ZrSeTe in P3m1, two-dimensional structure, 1 layer thick; LDA; density of states N(E) averaged over approximately E$_F$ ± 0.2 eV 0.264 states/eV per atom
CoNiB$_2$ (cobalt nickel boride) in Pmn2$_1$; PBEsol; cell parameter a 2.971 Å; b lattice parameter 5.347 Å; unit cell dimension c 3.879 Å; crystal density 7.505 g/cm³; ⟨d$_{NN}$⟩ 1.943 Å; shortest interatomic distance 1.797 Å
Y$_3$ScIn$_2$N$_6$ (yttrium scandium indium nitride) in Pmmm, point defect V$_{\mathrm{In}}$[0], vs. pure elements, 24 atoms/cell; PET-OMat-S+D3(BJ) (machine-learned potential); formation energy 3.9 eV
PdPb$_2$ intermetallic in I4/mcm, (101)-oriented surface, slab thickness = 4.5 Å; PBE; surface energy per unit area 0.5 J/m^2
ordered Ga$_{0.8}$Al$_{0.2}$As$_{0.8}$Sb$_{0.2}$(010) surface in Cm, slab thickness = 6.1 Å; PBE; calculated E$_g$ 0.2 eV
In$_2$GaSbAs$_2$(11$\bar{2}$0) surface in P3m1, slab thickness = 6.5 Å; PBEsol; ⟨d$_{NN}$⟩ 2.589 Å; slab thickness between the outermost nuclei 5.225 Å; shortest interatomic distance 2.469 Å
Ti in P6/mmm, point defect O$_{\mathrm{i}}$[0], cell size N$_{atoms}$ = 36; r2SCAN; density of states N(E) averaged over approximately E$_F$ ± 0.4 eV 0.902 states/eV per atom
Ni2Pt6GeSi3 in Pm; PET-OMat-S (machine-learned potential); cell volume per atom 15 A^3/atom